Calculated properties

According to r²SCAN+U, K3CdMn2F9 [P-3m1] has a nearest-neighbour Mn–F distance of 2.09 Å, a nearest-neighbour Cd–F distance of 2.20 Å and a nearest-neighbour K–F distance of 2.99 Å.

At the DFT (r2SCAN) level, La3Fe2C6 [P21/m] shows an electronic DOS at the Fermi energy of 0.27 per eV per atom.

At the DFT (r2SCAN) level, SrCu2Ag3 [P6/mmm] shows a free-carrier plasma frequency of 6.27 eV, a vF,rms of 8.66 ×10⁵ m/s, a λ × ρ0 of 11.8 ×10⁻¹⁶ Ω m², a smallest principal plasma frequency of 5.40 eV, a highest plasma frequency ωp in any direction of 7.72 eV and a ρλ along the most favorable axis of 8.16 ×10⁻¹⁶ Ω m².

At the r²SCAN+rVV10 shifted to the HSE06 gap level, MoTe4Br [P-1] shows an index of refraction at 589 nm along a principal axis tilted 23° from b of 3.80, an index of refraction at 589 nm along a principal axis tilted 3° from a of 4.17 and a refractive index n for 589 nm light polarised at 47° to the c axis of 4.81.